First-principles data

r²SCAN run on amorphous InGaZnO4 (cooled at 3 K/ps), O atom (bonded to 2 In and 1 Zn at 1.87 to 2.04 Å), defect-free, quenched sample 5 (remark: such values missed their lab check; a learned potential made the glass) finished: NQCC C_Q for ¹⁷O = 4.56 MHz, η (EFG) = 0.20